Calculated properties

Within r2SCAN+rVV10 with HSE06 band edges, a CsCl-type TlCl(100)/cubic SrS(100) junction is found to have a valence-band edge of the film above that of the substrate of 0.02 eV and a conduction-band edge of the film above that of the substrate of -1.13 eV.
Within r2SCAN+rVV10 with HSE06 band edges, Fm-3m HoN(100) on P42/mnm MnF2(110) (remark: 4f levels left out) is found to have a valence-band edge of the film above that of the substrate of 3.92 eV and a conduction-band edge of the film above that of the substrate of -0.07 eV.
an orthorhombic PtGeSe(010)/cubic InAs(100) junction was studied in r2SCAN+rVV10 with HSE06 band edges, where its valence-band edge of the film above that of the substrate equals -0.03 eV and its conduction-band edge of the film above that of the substrate equals 0.58 eV.
Within r2SCAN+rVV10 with HSE06 band edges, a cubic SrF2(111)/monoclinic V2O5(001) junction is found to have a valence-band edge of the film above that of the substrate of 0.65 eV and a conduction-band edge of the film above that of the substrate of 6.88 eV.
the junction between β-Al0.5In0.25Ga1.25O3 and β-(AlxGa1−x)2O3 (x = 0.375), strained to β-Ga2O3 (010) was studied in a dielectric-dependent hybrid with spin–orbit coupling, where its conduction-band edge of the second layer above that of the first layer equals 0.542 eV, its computed bandgap of the first layer equals 5.172 eV and its computed bandgap of the second layer equals 5.781 eV.
Within r2SCAN+rVV10 with HSE06 band edges, P-4m2 Ga2AsP(001) [zincblende (100)] on F-43m CuCl(100), fit 2 (remark: not checked against measurements) is found to have a valence-band edge of the film above that of the substrate of 0.15 eV and a conduction-band edge of the film above that of the substrate of -0.45 eV.
Within HSE06 with spin–orbit coupling, the junction between AlxGa1−xN (x = 0.3125) and GaN, strained to Al0.4375Ga0.5625N (10−10) is found to have a conduction-band edge of the second layer above that of the first layer of -0.314 eV, a computed bandgap of the first layer of 3.951 eV and a computed bandgap of the second layer of 3.364 eV.
cubic SrF2(110) grown on cubic FeCo(110) was studied in r2SCAN+rVV10 (remark: this method missed its lab check), where its film's static dielectric constant along the surface normal equals 6.39.
Within r2SCAN+rVV10, hexagonal BaAg5(11-21) grown on orthorhombic Si2N2O(110) (remark: this method failed a lab check: work of separation) is found to have a work of separation per unit area of 1.78 J/m2.
fluorite-type NiSi2(110) grown on orthorhombic ZnSiN2(010) was studied in r2SCAN+rVV10 (remark: this method failed a lab check: work of separation), where its work of separation per unit area equals 1.75 J/m2.
Mo in place of Ti at the interface of TiSi(101) on Si(001) (1.69×10¹⁴ per cm²) was studied in DFT (r2SCAN) (remark: an idealized interface; this method failed its lab check), where its E_seg (relative to bulk TiSi) equals -0.11 eV and its Schottky barrier height change for electrons relative to the clean interface equals -0.07 eV.
Within r2SCAN+rVV10, cubic NiAl(110) grown on monoclinic HfO2(10-1) is found to have a shortest distance across the interface of 1.81 Å and a dipole-induced potential shift at the interface of 1.14 eV.
LaSe on 3C-SiC(110) was studied in DFT (r2SCAN), where its specific interface energy γi equals 2.26 J/m2.
When the interface of SrTiO3 with TiO2 (anatase) is measured, the valence band offset is 0.2 eV (TiO2's edge is the higher). Within r2SCAN+rVV10 with dielectric-dependent hybrid r2SCAN band edges, a TiO2(112) (I4_1/amd)/cubic SrTiO3(100) junction (remark: this method missed its lab check) is found to have a valence-band edge of the film above that of the substrate of -0.28 eV and a conduction-band edge of the film above that of the substrate of -0.13 eV.
Within DFT (r2SCAN), LuSi on Si(111), with interfacial Ca is found to have a specific interface energy γi of 0.52 J/m2.
Within DFT (r2SCAN), Rh2P on AlAs(001) is found to have a specific interface energy γi of 0.97 J/m2.
Within r2SCAN+rVV10, bcc Li(100) grown on hexagonal KSnAs(10-10) (remark: this method failed a lab check: work of separation) is found to have a work of separation per unit area of 0.93 J/m2.
orthorhombic ZrTe5(010) grown on L12 Ni3Si(100) was studied in r2SCAN+rVV10, where its work of separation per unit area equals 1.95 J/m2, its shortest distance across the interface equals 2.39 Å and its contact potential difference (CPD) equals -0.54 eV.
Within r2SCAN+rVV10, P4/nmm ZrSiSe(001) on Pnma Cs2S(100) is found to have a shortest distance across the interface of 3.82 Å and a dipole-induced potential shift at the interface of 3.00 eV.
Within r2SCAN+rVV10, tetragonal Co2B(211) grown on oP10-CrB4(001) is found to have a work of separation per unit area of 4.64 J/m2, a shortest distance across the interface of 1.75 Å and a contact potential difference (CPD) of 0.23 eV.
Within DFT (r2SCAN), Cr3Ge on GaP(100) is found to have a specific interface energy γi of 1.09 J/m2.
Within r2SCAN+rVV10, In(101) on ScPO4(100) (zircon structure) (remark: this method failed a lab check: a work of adhesion's change between two substrates) is found to have an interface separation energy of 0.41 J/m2, a Wad (capped at 2γ_metal) of 0.41 J/m2 and a contact angle of 101 °.
Ba on N-terminated diamond(110) was studied in DFT (r2SCAN), where its specific interface energy γi equals 4.10 J/m2.
a cubic C(110)/cubic InAs(110) junction was studied in r2SCAN+rVV10 with HSE06 band edges, where its valence-band edge of the film above that of the substrate equals 0.27 eV and its conduction-band edge of the film above that of the substrate equals 5.28 eV.
monoclinic HfZrO4(10-2) grown on β-Mo2N(101), which rearranged was studied in r2SCAN+rVV10 (remark: this method missed its lab check), where its film electronic permittivity (out-of-plane) equals 4.85.
Within r2SCAN+rVV10 with HSE06 band edges, a trigonal CaMg2As2(0001)/orthorhombic Y3TaO7(110) junction is found to have a valence-band edge of the film above that of the substrate of 3.60 eV and a conduction-band edge of the film above that of the substrate of 0.38 eV.
Within r2SCAN+rVV10, cubic CoSi(100) grown on cubic CaO(100) is found to have a shortest distance across the interface of 1.77 Å and a dipole-induced potential shift at the interface of 2.68 eV.
MgWO4(010) covered by Cr(110) was studied in r2SCAN+rVV10 with HSE06 band edges, where its Schottky barrier Φn equals 0.64 eV.
Within hybrid DFT (HSE06), In in place of Ge or Si at the interface of NiSi0.5Ge0.5(10-1) on Si0.5Ge0.5(111) (1.88×10¹⁴ per cm²) (remark: an idealized interface; the same calculation in r2SCAN failed its lab check) is found to have an electron Schottky barrier height of 0.59 eV and a p-type Schottky barrier height of 0.33 eV.
Within r2SCAN+rVV10 with HSE06 band edges, Fm-3m Mg2Ge(111) on P41212 TeO2(110) is found to have a valence-band edge of the film above that of the substrate of 2.65 eV and a conduction-band edge of the film above that of the substrate of -1.05 eV.
the junction between ZnS1−xSex (x = 0.8125) and Ge, strained to Ge (110) was studied in HSE06 with spin–orbit coupling (remark: this method failed a lab check: barrier for electrons), where its conduction-band edge of the second layer above that of the first layer equals -0.026 eV.
Within r2SCAN+rVV10, tetragonal ZrSiSe(001) grown on tetragonal SnO2(100) (remark: this method failed a lab check: work of separation) is found to have a work of separation per unit area of 0.31 J/m2.